First-principles data

According to revTPSS, half-Heusler NbFeBi in F4̄3m has a heat of formation of 0.06 eV atom⁻¹. According to GGA-PBEsol, Al₃PAs₂ in Imm2 (-3% biaxial strain in the (001) plane) has a lowest q = 0 optical phonon frequency ν_opt (minus sign if imaginary) of 84.43 1/cm, a Tr(κ_L)/3 at 300 K of 42.21 W/m-K and an isotopically pure lattice thermal conductivity κ_pure at 300 K, averaged over x, y and z of 42.21 W/m-K.